Al1 As2 Ga2 P1(010) (space group No. 8), 7.9 Å film
functional: PBEsol+D3(BJ)
remark: doubtful: it includes the strain energy of another functional's geometry
specific surface energy: 1.05 J m⁻²

Hf1 N1 Ti1(010) (space group No. 65), 11.2 Å film
functional: RPBE
WF: 3.42 eV

Ga4 S1 Se2 Te1 (space group No. 10), free-standing 2D crystal, 2 layers
functional: PET-OMat-S+D3(BJ) (machine-learned potential)
cleavage energy: 0.33 J m⁻²

Se1 Te1 Zn2(112̄0) (space group No. 156), 4.1 Å film
functional: PW91
EA: 2.74 eV

fcc nickel(110), 4.9 Å film
functional: EAM (force field)
specific surface energy: 1.97 J m⁻²
measured: Ni (Fm-3m): mean surface energy 1.73 J/m²

Al1 Co2 Cu2(110) (space group No. 44), 6.2 Å film
functional: DFT (r2SCAN)
WF: 4.75 eV

Janus PtSSe (space group P3m1)
functional: optB88-vdW
remark: doubtful: it relaxed to a cell whose proportions differ from the given one's by over 8%
formation energy per atom: -0.46 eV per atom

SnSeS (space group Imma)
functional: HSE06@PBE
theoretical direct band gap: 0.973 eV

N2 Nb1 Ta1(100) (space group No. 44), 4.4 Å film
functional: DFT (PBEsol)
density of states N(E) averaged over approximately EF ± 0.2 eV: 0.894 states/eV per atom

Fe3 Sn1 (space group No. 225)
functional: SevenNet-0 (machine-learned potential)
formation energy per atom: 0.08 eV per atom

Ag1 Au2 Cu1 Sn2(100) (space group No. 71), 8.0 Å film
functional: DFT (PBE)
theoretical E_gap: 0.00 eV

Cd6S3SeTe2 (space group P3m1), neutral S vacancy (site 3 of 3), 36-atom cell, from the pure elements
functional: PBE+D3(BJ)
remark: doubtful: it includes the strain energy of another functional's geometry
formation energy: 2.08 eV

CuPt-ordered GaAlAs₂(112̄0), 4.0 Å film
functional: DFT (PBE)
theoretical E_gap: 1.71 eV

Ba1 Ge1 H2 O4 (space group No. 122)
functional: HSE06@PBE
theoretical E_gap: 6.14 eV

NiAs-type SnCu(112̄0), 6.2 Å film
functional: MACE-MPA-0 (machine-learned potential)
specific surface energy: 0.68 J m⁻²

Cd4 S3 Te1 (space group No. 166), Ga-on-Cd substitution (next to 6 S), 1 in 16
functional: DFT (r2SCAN)
substitution energy E_sub: 0.66 eV

O2 Pb1 Sn1 (space group No. 129), under +1.6% of biaxial strain in the (001) plane
functional: PBE+D3(BJ)
a-axis length: 3.994 Å
unit cell dimension c: 9.661 Å

C2 Si1 Ti1 (space group No. 160), In-on-Si substitution, 1 in 7
functional: HSE03
theoretical largest spacing between adjacent energy levels near the Fermi level: 1.744 eV
theoretical E_gap (HOMO-LUMO): 0.000 eV
largest local magnetic moment (spin contribution): 0.091 μ_B

Pt1 S4 Sn1 (space group No. 12), free-standing 2D crystal, 3 layers
functional: hybrid DFT (HSE06)
IP: 6.63 eV

MnFe2Co (space group Imm2)
functional: PET-OMat-S (machine-learned potential)
bulk modulus: 140 GPa

Mg1 O6 Sn5 (space group No. 6), free-standing 2D crystal, 2 layers
functional: MACE-MPA-0+D3(BJ) (machine-learned potential)
cleavage energy: 0.58 J m⁻²

Co1 Fe1(010) (space group No. 67), 4.0 Å film
functional: DFT (PBE)
theoretical E_gap: 0.00 eV
measured: bulk Co1 Fe1 (phase not stated): band gap 0 eV (metallic, no gap)

O4 Sn1 V1 (space group No. 65)
functional: DFT (PBEsol)
formation energy per atom: -2.03 eV per atom

Zr2Ti2Te3Se5, sheet
functional: DFT (PBEsol)
WF: 5.10 eV